Computed values

| crystal | symmetry | case | method | calculated band-gap energy [eV] | experiment |
|---|---|---|---|---|---|
| KMnO4(001) slab | Pnma | 3.7 Å thick film | hybrid DFT (HSE06) | 3.72 | - |
| L12 TiRh3(111) slab | - | 8.8 Å thick film | hybrid DFT (HSE06) | 0.00 | bulk TiRh3 (Pm-3m): band gap = 0 eV (a metal, no gap) |
| InAlPSb | Cc | (010) surface, 8.5 Å film | HISS+SOC | 1.84 | - |
| Ta5Mo | P4/mmm | - | DFT (PBEsol) | 0.00 | - |
| ScPd2Ga | Fm-3m | (110) surface, 15.6 Å film | hybrid DFT (HSE06) | 0.00 | - |
| TaN | I41md | - | hybrid DFT (HSE06) | 1.01 | TaN (ε, hexagonal B35): band gap = 0 eV (a metal, no gap) |
| MgLaGa2Al | I-4m2 | - | DFT (r2SCAN) | 0.00 | - |
| TiBr2 | C2/m | - | r2SCAN+D3(BJ) | 0.19 | - |